## chalcopyrite GaCuS2 in I-42d, uniaxial [100] strain of +1.5%, laterally clamped
r²SCAN results
electron effective mass: 0.17 m_e
experiment: unstrained GaCuS2 (I-42d): electron mass 0.13 m_e (phase-shift-difference)

## CaSr2NAs in Imma
GGA-PBEsol results
remark: doubtful: the gap is so narrow that the bands may be inverted
electron effective mass: 0.12 m_e

## tetragonal U3Si
MS-PBEl results
calculated band gap: 0.00 eV
experiment: band gap 0 eV (metallic, no gap)

## Ga2Au2Sr in P4/nmm, at 4 GPa
DFT-LDA results
density of states within about 0.2 eV of the Fermi energy: 0.418 states/eV per atom